Simulation summary

SrCaMnSe3 (Cmcm), I substituting for Se (6-fold site), 1 of 18 replaced / DFT (r2SCAN) (remark: not the ground state) / substitution energy 2.05 eV
IrRh4 (R-3m), Co substituting for Rh (next to 3 Ir and 9 Rh), 1 of 28 replaced / DFT (r2SCAN) / substitution energy 0.19 eV